Computed values

crystal	symmetry	system	functional	nearest-neighbor As-O distance (charge state +2) [angstrom]	arsenic displacement from the lattice site in the +2 charge state [angstrom]	nearest-neighbor As-O distance (charge state +1) [angstrom]	arsenic displacement from the lattice site in the +1 charge state [angstrom]	nearest-neighbor As-Zn distance (charge state 0) [angstrom]	arsenic displacement from the lattice site in the 0 charge state [angstrom]
ordered inverse spinel zinc orthostannate	P4122, no. 91	As incorporated on the O sublattice (As_O), at the 8d position surrounded by 3 Zn and 1 Sn atoms at 2.04 Å on average	DFT-HSE06	1.88	0.71	1.96	0.65	2.31	0.39